DFT results

With r2SCAN, we obtain for an O atom (bonded to 2 In, 1 Ga and 1 Zn; 3.10 Å from the defect) at an O vacancy holding one H (charge +1; as H on metal; the missing O was bonded to 2 Ga and 1 Zn; nearest metals Zn at 2.0 Å, Ga at 2.5 Å, Ga at 3.3 Å, In at 3.6 Å and In at 3.7 Å) in low-density amorphous structure of InGaZnO₄ at 4.75 grams per cubic centimetre (remark: not checked against measurements; a learned potential made the glass; includes a lasting rearrangement of the glass; without the cell's charged background, about 0.2 eV higher per unit of positive charge; with the core hole its sign may differ) an initial-state contribution to the O 1s binding energy shift from the average over O atoms in the defect-free film of 0.52 eV and an initial-state oxygen 1s core-electron binding energy minus that of the same atom without the defect of 0.12 eV. With r2SCAN, we obtain for an O atom (bonded to 2 In and 1 Ga; to 2 In, 1 Ga and 1 Zn without the defect; 3.97 Å from the defect) at interstitial H (charge -1; as H on metal; nearest metals In at 1.9 Å, In at 2.1 Å, Ga at 2.2 Å, Zn at 3.0 Å and Zn at 3.1 Å) in amorphous oxide with a metal composition of In:Ga:Zn = 5:1:3 (remark: not checked against measurements; a learned potential made the glass; usually not the lowest form at this charge; without the cell's charged background, about 0.2 eV higher per unit of positive charge; with the core hole its sign may differ) an initial-state contribution to the O 1s binding energy shift from the average over O atoms in the defect-free film of 0.26 eV and an initial-state oxygen 1s core-electron binding energy minus that of the same atom without the defect of -0.19 eV. Calculations on an O atom (bonded to 3 In and 1 Ga; 3.18 Å from the defect) at interstitial H (charge -1; as H on metal; nearest metals In at 1.9 Å, In at 2.1 Å, In at 2.9 Å, In at 3.0 Å and Zn at 3.4 Å) in amorphous oxide with a metal composition of In:Ga:Zn = 4:1:1 with r2SCAN (remark: not checked against measurements; a learned potential made the glass; usually not the lowest form at this charge; without the cell's charged background, about 0.2 eV higher per unit of positive charge; with the core hole its sign may differ) yield an initial-state contribution to the O 1s binding energy shift from the average over O atoms in the defect-free film of -0.11 eV and an initial-state oxygen 1s core-electron binding energy minus that of the same atom without the defect of 0.04 eV. Calculations on an O atom (bonded to 3 Ga; 3.98 Å from the defect) at an O vacancy (charge 0; the missing O was bonded to 1 In and 1 Ga; nearest metals Ga at 1.6 Å, In at 1.7 Å, Ga at 2.8 Å, Zn at 3.0 Å and Ga at 3.7 Å) in amorphous oxide with a metal composition of In:Ga:Zn = 1:4:1 with r2SCAN (remark: not checked against measurements; a learned potential made the glass; with the core hole its sign may differ) yield an initial-state contribution to the O 1s binding energy shift from the average over O atoms in the defect-free film of -0.03 eV and an initial-state oxygen 1s core-electron binding energy minus that of the same atom without the defect of 0.03 eV. Calculations on an O atom (bonded to 4 In; 3.72 Å from the defect) at interstitial H (charge -1; as a hydroxyl; nearest metals Zn at 2.5 Å, In at 2.7 Å, In at 2.8 Å, Ga at 2.9 Å and Zn at 2.9 Å) in amorphous oxide with a metal composition of In:Ga:Zn = 2:2:1 with r2SCAN (remark: not checked against measurements; a learned potential made the glass; it may ionize in a larger cell; metals trap two of the electrons, and in HSE06 such forms are almost never as stable as charge +1; includes a lasting rearrangement of the glass; without the cell's charged background, about 0.2 eV higher per unit of positive charge; with the core hole its sign may differ) yield an initial-state contribution to the O 1s binding energy shift from the average over O atoms in the defect-free film of 0.35 eV and an initial-state oxygen 1s core-electron binding energy minus that of the same atom without the defect of -0.31 eV. With r2SCAN, we obtain for an O atom (bonded to 1 In and 2 Ga; 2.38 Å from the defect) at interstitial H (charge -1; as H on metal; nearest metals In at 1.8 Å, Ga at 1.8 Å, Zn at 2.8 Å, Ga at 3.0 Å and In at 3.1 Å) in amorphous In-Ga-Zn oxide (In:Ga:Zn = 2:3:1) (remark: not checked against measurements; a learned potential made the glass; usually not the lowest form at this charge; without the cell's charged background, about 0.2 eV higher per unit of positive charge; with the core hole its sign may differ) an initial-state contribution to the O 1s binding energy shift from the average over O atoms in the defect-free film of -0.06 eV and an initial-state oxygen 1s core-electron binding energy minus that of the same atom without the defect of -0.35 eV. With r2SCAN, we obtain for an O atom (bonded to 1 In, 1 Ga and 1 Zn; 2.75 Å from the defect) at interstitial H (charge +1; as a hydroxyl; nearest metals Zn at 2.5 Å, Zn at 2.6 Å, In at 2.6 Å, In at 2.6 Å and In at 2.8 Å) in amorphous oxide with a metal composition of In:Ga:Zn = 5:1:6 (remark: not checked against measurements; a learned potential made the glass; without the cell's charged background, about 0.2 eV higher per unit of positive charge; with the core hole its sign may differ) an initial-state contribution to the O 1s binding energy shift from the average over O atoms in the defect-free film of 0.48 eV and an initial-state oxygen 1s core-electron binding energy minus that of the same atom without the defect of 0.04 eV. With r2SCAN, we obtain for an O atom (bonded to 2 In and 1 Ga; 3.22 Å from the defect) at an O vacancy (charge 0; the missing O was bonded to 1 In, 2 Ga and 1 Zn; nearest metals Ga at 1.6 Å, In at 1.7 Å, Ga at 2.5 Å, Zn at 2.6 Å and In at 3.8 Å) in amorphous oxide with a metal composition of In:Ga:Zn = 1:2:1 (remark: not checked against measurements; a learned potential made the glass; with the core hole its sign may differ) an initial-state contribution to the O 1s binding energy shift from the average over O atoms in the defect-free film of -0.32 eV and an initial-state oxygen 1s core-electron binding energy minus that of the same atom without the defect of 0.05 eV. Calculations on an O atom (bonded to 1 Ga and 2 Zn; 3.35 Å from the defect) at interstitial H (charge -1; as a hydroxyl; nearest metals Zn at 2.3 Å, Zn at 2.4 Å, Ga at 2.5 Å, Zn at 2.5 Å and Zn at 2.6 Å) in amorphous gallium-zinc oxide (1:5 Ga:Zn) with r2SCAN (remark: not checked against measurements; a learned potential made the glass; it may ionize in a larger cell; metals trap two of the electrons, and in HSE06 such forms are almost never as stable as charge +1; includes a lasting rearrangement of the glass; without the cell's charged background, about 0.2 eV higher per unit of positive charge; with the core hole its sign may differ) yield an initial-state contribution to the O 1s binding energy shift from the average over O atoms in the defect-free film of -0.24 eV and an initial-state oxygen 1s core-electron binding energy minus that of the same atom without the defect of -0.08 eV. With r2SCAN, we obtain for an O atom (bonded to 2 In and 1 Zn; to 3 In and 1 Zn without the defect; 3.07 Å from the defect) at an O vacancy holding two H (charge 0; as two H on metals; the missing O was bonded to 4 In; nearest metals In at 1.9 Å, In at 2.4 Å, In at 2.6 Å, In at 3.5 Å and In at 3.6 Å) in amorphous oxide with a metal composition of In:Ga:Zn = 2:1:1 (remark: not checked against measurements; a learned potential made the glass; includes a lasting rearrangement of the glass; with the core hole its sign may differ) an initial-state contribution to the O 1s binding energy shift from the average over O atoms in the defect-free film of -0.27 eV and an initial-state oxygen 1s core-electron binding energy minus that of the same atom without the defect of -0.10 eV. With r2SCAN, we obtain for an O atom (bonded to 3 In and 1 Zn; 3.52 Å from the defect) at an O vacancy holding two H (charge +2; as one H on metal and a hydroxyl; the missing O was bonded to 4 In; nearest metals In at 2.0 Å, In at 2.1 Å, In at 2.4 Å, In at 2.6 Å and In at 3.5 Å) in amorphous indium-zinc oxide (1:1 In:Zn) (remark: not checked against measurements; a learned potential made the glass; without the cell's charged background, about 0.2 eV higher per unit of positive charge; with the core hole its sign may differ) an initial-state contribution to the O 1s binding energy shift from the average over O atoms in the defect-free film of -0.17 eV and an initial-state oxygen 1s core-electron binding energy minus that of the same atom without the defect of 0.09 eV. Calculations on an O atom (bonded to 3 Ga; 3.99 Å from the defect) at an O vacancy holding one H (charge -1; as H on metal; the missing O was bonded to 3 Ga; nearest metals Ga at 1.5 Å, Ga at 1.7 Å, Ga at 2.1 Å, Ga at 3.2 Å and Ga at 3.4 Å) in amorphous gallium-zinc oxide (5:1 Ga:Zn) with r2SCAN (remark: not checked against measurements; a learned potential made the glass; metals trap two of the electrons, and in HSE06 such forms are almost never as stable as charge +1; without the cell's charged background, about 0.2 eV higher per unit of positive charge; with the core hole its sign may differ) yield an initial-state contribution to the O 1s binding energy shift from the average over O atoms in the defect-free film of -0.58 eV and an initial-state oxygen 1s core-electron binding energy minus that of the same atom without the defect of -0.16 eV. Calculations on an O atom (bonded to 2 In and 2 Zn; 3.39 Å from the defect) at an O vacancy (charge 0; the missing O was bonded to 3 In; nearest metals In at 1.4 Å, In at 2.1 Å, In at 2.4 Å, In at 3.3 Å and In at 3.3 Å) in amorphous indium-zinc oxide (2:1 In:Zn) with r2SCAN (remark: not checked against measurements; a learned potential made the glass; with the core hole its sign may differ) yield an initial-state contribution to the O 1s binding energy shift from the average over O atoms in the defect-free film of 0.01 eV and an initial-state oxygen 1s core-electron binding energy minus that of the same atom without the defect of 0.11 eV. With r2SCAN, we obtain for an O atom (bonded to 3 Ga; 3.24 Å from the defect) at interstitial H (charge +1; as a hydroxyl; nearest metals Ga at 2.4 Å, In at 2.6 Å, Ga at 2.9 Å, In at 3.0 Å and In at 3.2 Å) in amorphous indium-gallium oxide (1:1 In:Ga) (remark: not checked against measurements; a learned potential made the glass; without the cell's charged background, about 0.2 eV higher per unit of positive charge; with the core hole its sign may differ) an initial-state contribution to the O 1s binding energy shift from the average over O atoms in the defect-free film of 0.19 eV and an initial-state oxygen 1s core-electron binding energy minus that of the same atom without the defect of 0.08 eV. With r2SCAN, we obtain for an O atom (bonded to 3 Ga; 3.17 Å from the defect) at interstitial H (charge -1; as a hydroxyl; nearest metals Ga at 2.5 Å, Ga at 2.5 Å, Ga at 2.6 Å, Ga at 2.7 Å and Ga at 2.7 Å) in amorphous form of Ga₂O₃ (remark: not checked against measurements; a learned potential made the glass; metals trap two of the electrons, and in HSE06 such forms are almost never as stable as charge +1; includes a lasting rearrangement of the glass; without the cell's charged background, about 0.2 eV higher per unit of positive charge; with the core hole its sign may differ) an initial-state contribution to the O 1s binding energy shift from the average over O atoms in the defect-free film of 0.38 eV and an initial-state oxygen 1s core-electron binding energy minus that of the same atom without the defect of -0.32 eV. With r2SCAN, we obtain for an O atom (bonded to 2 In and 2 Zn; 2.74 Å from the defect) at interstitial H (charge -1; as H on metal; nearest metals Zn at 1.6 Å, Zn at 1.7 Å, In at 2.9 Å, In at 3.1 Å and Zn at 3.3 Å) in amorphous In-Ga-Zn oxide (In:Ga:Zn = 2:1:3) (remark: not checked against measurements; a learned potential made the glass; usually not the lowest form at this charge; without the cell's charged background, about 0.2 eV higher per unit of positive charge; with the core hole its sign may differ) an initial-state contribution to the O 1s binding energy shift from the average over O atoms in the defect-free film of 0.37 eV and an initial-state oxygen 1s core-electron binding energy minus that of the same atom without the defect of -0.21 eV. Calculations on an O atom (bonded to 4 In; 2.35 Å from the defect) at interstitial H (charge -1; as H on metal; nearest metals In at 1.8 Å, In at 2.0 Å, In at 2.8 Å, In at 3.0 Å and In at 3.4 Å) in amorphous oxide with a metal composition of In:Ga:Zn = 3:1:2 with r2SCAN (remark: not checked against measurements; a learned potential made the glass; usually not the lowest form at this charge; includes a lasting rearrangement of the glass; without the cell's charged background, about 0.2 eV higher per unit of positive charge; with the core hole its sign may differ) yield an initial-state contribution to the O 1s binding energy shift from the average over O atoms in the defect-free film of 0.02 eV and an initial-state oxygen 1s core-electron binding energy minus that of the same atom without the defect of -0.35 eV. With r2SCAN, we obtain for an O atom (bonded to 1 In, 1 Ga and 1 Zn; 3.65 Å from the defect) at interstitial H (charge -1; as H on metal; nearest metals In at 1.8 Å, In at 2.0 Å, In at 2.9 Å, Zn at 3.0 Å and Zn at 3.0 Å) in amorphous oxide with a metal composition of In:Ga:Zn = 1:1:2 (remark: not checked against measurements; a learned potential made the glass; usually not the lowest form at this charge; includes a lasting rearrangement of the glass; without the cell's charged background, about 0.2 eV higher per unit of positive charge; with the core hole its sign may differ) an initial-state contribution to the O 1s binding energy shift from the average over O atoms in the defect-free film of -0.41 eV and an initial-state oxygen 1s core-electron binding energy minus that of the same atom without the defect of 0.02 eV. With PBEsol on r2SCAN geometries, we obtain for the model's only O atom bonded to three Hf and one Ti in the monoclinic HfO2(001) in a stack of HfO₂ (monoclinic, (001) orientation) between TiN(111) electrode layers (remark: atoms' shifts narrowly missed their lab check; one small model of the interface; the shift's zero is unsure by a few tenths of an eV) an initial-state O 1s binding-energy shift (relative to the mean line 3 to 5.5 Å from the metal in the monoclinic HfO2(001)) of -0.23 eV. Calculations on an O atom (bonded to 1 In and 3 Zn; 2.49 Å from the defect) at interstitial H (charge -1; as H on metal; nearest metals Zn at 1.6 Å, Zn at 1.8 Å, In at 2.2 Å, Zn at 2.6 Å and Zn at 3.4 Å) in amorphous indium-zinc oxide (1:3 In:Zn) with r2SCAN (remark: not checked against measurements; a learned potential made the glass; usually not the lowest form at this charge; includes a lasting rearrangement of the glass; without the cell's charged background, about 0.2 eV higher per unit of positive charge; with the core hole its sign may differ) yield an initial-state contribution to the O 1s binding energy shift from the average over O atoms in the defect-free film of -0.05 eV and an initial-state oxygen 1s core-electron binding energy minus that of the same atom without the defect of -0.17 eV. With r2SCAN, we obtain for an O atom (neighbours In at 2.08 Å (which has 5 O), In at 2.11 Å (5 O), In at 2.24 Å (6 O), In at 2.29 Å (7 O); 2.52 Å from the defect) at interstitial H (charge -1; as H on metal; nearest metals In at 1.9 Å, In at 2.0 Å, In at 2.8 Å, In at 2.8 Å and In at 3.3 Å) in amorphous form of In₂O₃ (remark: not checked against measurements; a learned potential made the glass; usually not the lowest form at this charge; without the cell's charged background, about 0.2 eV higher per unit of positive charge; with the core hole its sign may differ) an initial-state contribution to the O 1s binding energy shift from the average over O atoms in the defect-free film of -0.49 eV and an initial-state oxygen 1s core-electron binding energy minus that of the same atom without the defect of -0.49 eV. With r2SCAN, we obtain for an O atom (bonded to 4 Zn; 2.97 Å from the defect) at an O vacancy (charge +2; the missing O was bonded to 3 In and 2 Zn; nearest metals In at 2.5 Å, In at 2.5 Å, Zn at 2.5 Å, In at 2.6 Å and Zn at 2.7 Å) in amorphous In-Zn oxide (In:Zn = 1:5) (remark: not checked against measurements; a learned potential made the glass; without the cell's charged background, about 0.2 eV higher per unit of positive charge; with the core hole its sign may differ) an initial-state contribution to the O 1s binding energy shift from the average over O atoms in the defect-free film of -0.01 eV and an initial-state oxygen 1s core-electron binding energy minus that of the same atom without the defect of 0.50 eV. With r2SCAN, we obtain for an O atom (bonded to 1 Ga and 2 Zn; 3.40 Å from the defect) at interstitial H (charge -1; as H on metal; nearest metals Zn at 1.7 Å, Zn at 1.7 Å, Zn at 2.9 Å, Ga at 3.0 Å and Zn at 3.3 Å) in amorphous oxide with a metal composition of In:Ga:Zn = 1:3:6 (remark: not checked against measurements; a learned potential made the glass; usually not the lowest form at this charge; includes a lasting rearrangement of the glass; without the cell's charged background, about 0.2 eV higher per unit of positive charge; with the core hole its sign may differ) an initial-state contribution to the O 1s binding energy shift from the average over O atoms in the defect-free film of -0.20 eV and an initial-state oxygen 1s core-electron binding energy minus that of the same atom without the defect of 0.06 eV. With r2SCAN, we obtain for an O atom (bonded to 1 In, 1 Ga and 1 Zn; to 1 In, 1 Ga and 2 Zn without the defect; 2.54 Å from the defect) at an O vacancy (charge 0; the missing O was bonded to 1 In, 1 Ga and 2 Zn; nearest metals Ga at 1.4 Å, Zn at 1.4 Å, In at 2.5 Å, Zn at 2.7 Å and Zn at 3.4 Å) in amorphous oxide with a metal composition of In:Ga:Zn = 1:3:2 (remark: not checked against measurements; a learned potential made the glass; with the core hole its sign may differ) an initial-state contribution to the O 1s binding energy shift from the average over O atoms in the defect-free film of 0.04 eV and an initial-state oxygen 1s core-electron binding energy minus that of the same atom without the defect of 0.08 eV.